r²SCAN predicts that L10 FeNi has a largest atomic moment of 2.95 μB, a magnetisation of 1.85 T, a size of the spin polarisation at Fermi level of 55 % and a lead of parallel spins over the best other order of 137 meV per magnetic atom. When Fe0.5Ni0.5 (alloy, Fm-3m) is measured, the ordered moment is 2.6 μB (for Fe, neutron diffraction and magnetometry). When FeNi (Fm-3m) is measured, the saturation magnetisation is 1.6 T (nominal composition, typical value).